First-principles data

When randomly placed Cl atoms on Si sites in TiSi2 (Fddd) (concentration 18% on the silicon sublattice, 11.9 per 100 sites overall) is calculated with PBEsol, the minimum Cl–Cl nearest-neighbor distance is 2.71 Å, the shortest Cl–Ti distance is 2.30 Å, the shortest Cl–Si distance is 2.41 Å, the minimum Ti–Ti nearest-neighbor distance is 2.92 Å, the shortest Ti–Si distance is 2.43 Å and the minimum Si–Si nearest-neighbor distance is 2.27 Å.
When randomly placed Cl atoms on Si sites in Ni2Si (Pnma) (concentration 19% on the silicon sublattice, 6.2 per 100 sites overall) is calculated with PBEsol (remark: many defects may have changed form on relaxing), the minimum Cl–Cl nearest-neighbor distance is 2.76 Å, the shortest Cl–Si distance is 2.96 Å, the shortest Cl–Ni distance is 2.14 Å, the minimum Si–Si nearest-neighbor distance is 2.84 Å, the shortest Si–Ni distance is 2.20 Å and the minimum Ni–Ni nearest-neighbor distance is 2.36 Å.
We ran PBEsol on randomly placed Cl atoms on Si sites in ZrSi2 (Cmcm) (concentration 9% on the silicon sublattice, 5.9 per 100 sites overall) and found that its minimum Cl–Cl nearest-neighbor distance is 2.84 Å, its shortest Cl–Zr distance is 2.49 Å, its shortest Cl–Si distance is 2.48 Å, its minimum Zr–Zr nearest-neighbor distance is 3.49 Å, its shortest Zr–Si distance is 2.61 Å and its minimum Si–Si nearest-neighbor distance is 2.36 Å.